DD-PBE0 on r2SCAN geometries gives an interstitial Ru atom in porous organosilicate glass (SiCOH) with two methyls per three Si atoms (q = +2 e, Fermi level in mid-gap, arithmetic mean over the global-minimum sites of the cells) (remark: not checked against measurements; the glass is a bond-switching model) a solution energy relative to a free Ru atom of -0.14 eV.

r2SCAN+rVV10 predicts that Hf₀.₅Zr₀.₅O₂:Ti (3.12 cat%) in the monoclinic P21/c phase (fully relaxed Zr₁₆Hf₁₅TiO₆₄ supercell, one special quasi-random structure) has a calculated density of 7.838 g/cc and an effective polar-mode frequency of 345 cm⁻¹.

HSE06 gives Cu on Si's site in α-quartz SiO2 (P3221) (charge 0, spin 3/2, about C2 symmetry, nucleus: O with 1 Si at 1.63 Å and 1 Cu at 1.79 Å, 1.79 Å from the atom with the most spin, mean of 2 alike) a Fermi contact hyperfine coupling a_iso of ¹⁷O of -17.7 MHz, an axial component of the ¹⁷O hyperfine tensor, (A∥ − A_iso)/2 of -16.5 MHz, a nuclear quadrupole coupling constant of ¹⁷O of -7.19 MHz, a η_Q of 0.60, a Voronoi atomic spin population ρ of 0.424 electrons and an integrated s spin density inside the atomic PAW sphere of 0.009 electrons.

r2SCAN+rVV10 predicts that a T-phase (P42/nmc) HfO₂ (100) film with 8 layers of metal ions and vacuum on both sides (hkl in the 3.6 × 3.6 × 5.2 Å cell setting, O → 2 F substitution at a coverage of 1 per 37 Å² on each surface) (remark: not checked against measurements; it may have no barrier to the lower form; only metastable) has a cation interlayer distance d_7,8, counted from the higher-vacuum-level face of 1.433 Å.

r2SCAN on r2SCAN+rVV10 geometries gives a freestanding (-111)-oriented monoclinic ZrO₂ (P21/c) thin film with a thickness of 3 cation layers (4 H₂O adsorbed on each surface per 44 Å² cell) (remark: not checked against measurements; some molecules are loosely bound and turn easily; sensitive to the arrangement of H) a vacuum-level difference ΔE_vac between the two sides (absolute value) of 0.92 eV.

TASK on r2SCAN geometries predicts that SiGe (F-43m) with Sn on 1.56% of the Si sites (3.7×10²⁰ cm⁻³) (ordered alloy, periodic array of neutral dopants, at the undoped r2SCAN lattice, no spin-orbit coupling) (remark: not checked against measurements) has a host-core-aligned shift of the valence band maximum (VBM) with doping of 0.019 eV, a Bloch character retained by the valence band edge of 99 %, a projection of the VBM state onto Sn of 1.8 %, a CBM shift upon doping, with host-core alignment of 0.000 eV, a spectral weight P_Km(k) of the conduction band edge state of 98 % and a Sn share of the CB edge of 0.8 %.

HSE06 on r2SCAN+rVV10 geometries predicts that 2H-WS₂ (P63/mmc) containing 2.3×10²¹ cm⁻³ substitutional Br_S defects (6.25% of S sites) (layered bulk, neutral dopants in a periodic supercell, undoped r2SCAN+rVV10 lattice parameters, without SOC) (remark: not checked against measurements) has an Ω_cell × rms electron–dopant matrix element M_kk′ for k and k′ 1.14 Å⁻¹ apart at 0.01 eV from the band edge of 58 eV Å³.

RPBE//rev-vdW-DF2 gives H abstraction from BH₃* forming BH₂* and H* on Rh(111) functionalized with 1.3 acac per nm² (1.57 nm² cell, acac: acetylacetonate) an energy barrier for the surface reaction from the adsorbed initial state of 0.04 eV.

r2SCAN predicts that H_O in a-InSnO (In:Sn = 9:1) (q = +1, H–Sn = 1.78 Å, H–In = 2.32 Å, nearest O at 2.49 Å from H) (remark: a learned potential made the glass; this method's wavenumbers just missed their lab check) has an ω_max of H (harmonic) of 1616 cm⁻¹ and a q_Bader(H) of -0.43 e.

r2SCAN ΔSCF on HSE06 geometries gives a Zn atom (bonded to 5 O at 1.96 to 2.21 Å; 5.1 Å into the amorphous InGaZnO4 from the interface) in a stack of amorphous InGaZnO₄ capped with amorphous SiO₂ (model no. 2) (remark: atoms' shifts narrowly missed their lab check; one small model of the interface) a zinc 2p binding energy minus its average over the interior of the amorphous InGaZnO₄ layer of -0.18 eV.

DD-PBE0 on HSE06 geometries predicts that interstitial Ru (Ruᵢ) in silicon (charge 0, spin 1, about Td symmetry, nucleus: Si with 4 Si at 2.36 Å, 6.08 Å from the atom with the most spin, mean of 24 alike) (remark: the isotropic part lacks core polarization) has a ²⁹Si a_iso of -1.11 MHz and a silicon-29 dipolar hyperfine coupling constant (A∥ − A_iso)/2 of -0.35 MHz.

rev-vdW-DF2 gives N₂H₄(ads) → 2 NH₂(ads) on Mo(110) with 8.0 preadsorbed O atoms per nm² (simulation cell of 1.12 nm² in the surface plane) a N–N distance at the transition state (breaking bond) of 1.83 Å, an abs(ν_imag) at the TS, rigid slab of 540 cm⁻¹, a q_Bader(ads) at the TS of -0.10 e and a ΔE_ZPE‡ for the forward reaction of -0.10 eV.